Simulation summary

- cubic pyrochlore calcium pyrotantalate, Er substituting for Ca, 1 of 8 replaced: PBEsol (remark: doubtful) net μ_spin per cell 2.264 μB, max. atomic spin moment ms 2.505 μB
- Na₂LaYSe₄ (space group P2/m, monoclinic), As substituting for Se (next to 1 La, 3 Na and 2 Y), 1 of 16 replaced: r²SCAN+D3(BJ) net μ_spin per cell 1 μB, max. atomic spin moment ms 0.531 μB
- 4H-carborundum, Li substituting for Si (site 1 of 2), 1 of 16 replaced: TASK (remark: doubtful: the moment doesn't fit the electron count, so bands are partly filled on this k-mesh) net μ_spin per cell 1.812 μB, max. atomic spin moment ms 0.158 μB
- RbCrO3Cl (space group P21/c), neutral Li interstitial, 24-atom cell: PBEsol+SOC net μ_spin per cell 0.999 μB, max. atomic spin moment ms 0.433 μB, max. abs. orbital moment on a single atom 0.010 μB